Calculated properties

With PBE0, we obtain for B5P3AsSb (space group R3m) ([1-100], [0001] shear strain component = +1.8%) a calculated band-gap energy of 1.36 eV.
With DFT (LDA), we obtain for MoSiGe (space group P3212) (+1.5% isotropic strain within the (0001) plane) (remark: doubtful: the gap is so narrow that the bands may be crossed or inverted) a calculated band-gap energy of 0.02 eV.